Calculated properties

- Mn3N (P6322), (10-10)-plane biaxial strain: +0.8%: DFT-PBEsol net magnetic moment μ 0.7 μB per atom
- Hf2Nb3CrN6 (P3m1): DFT-HSE06 net magnetic moment μ 0.2 μB per atom